According to r2SCAN, Na4HgF7 in Cm has a modulus of the Hg atomic spin moment with SO coupling of 0.20 μB and a net spin magnetisation including spin-orbit coupling of 0.98 μB per formula unit. According to r2SCAN+U+rVV10, Tl2V3Br8 in C2/m has a me* of 3.00 m_e. According to r2SCAN+rVV10, Ca4Sb3 in Pbam has an E above hull of 0.0 meV/atom, a cohesive energy Ec of 3.67 eV per atom, a theoretical density of 4.10 g/cm³ and a SOC-corrected formation energy of -1.210 eV per atom. At the r2SCAN+rVV10 level, KTl2TmCl6 in R-3 shows a shortest Tm–Cl bond length of 2.58 Å, a shortest K–Cl bond length of 3.03 Å and a shortest Tl–Cl bond length of 3.19 Å. According to r2SCAN, Ca2Pt4ZnAl3 in P-4m2 has an electronic density of states N(EF) with SO coupling of 0.35 per eV per atom and a cohesive energy Ec including the spin-orbit interaction of 4.71 eV per atom. At the r2SCAN level, Fe4CoRh3 in P4/mmm shows an electron occupation of the 3d subshell per iron atom of 6.5, a mean energy of the filled iron 3d states measured from the Fermi level of -3.92 eV, an electron occupation of the 3d subshell per cobalt atom of 7.8, a mean energy of the filled cobalt 3d states measured from the Fermi level of -3.06 eV, an electron occupation of the 4d subshell per rhodium atom of 8.4 and a mean energy of the filled rhodium 4d states measured from the Fermi level of -3.36 eV. According to r2SCAN, Y2Mg7 in R-3m has a fractional change in magnetic moment per fractional change in volume of 1.29 and a bulk modulus under hydrostatic loading of 42.1 GPa. At the r2SCAN+U level, Cu2AuF6 in C2/c shows a cell volume per atom of 15 A^3/atom.